| Formula | Symmetry | System | Theory | Remark | Net spin on all the F atoms [electrons] | Net spin on all the H atoms [electrons] | Net spin on all the Hf atoms [electrons] | Net spin on all the O atoms [electrons] |
|---|---|---|---|---|---|---|---|---|
| monoclinic HfO2 | P2_1/c | (F_O + H_i) complex, q = +1, S = 1/2, 3-fold coordinated O site with a mean Hf–O distance of 2.08 Å, approximate C1 symmetry | r2SCAN on HSE06 geometries | this charge is never the stable one | 0.00 | 0.01 | 0.63 | 0.36 |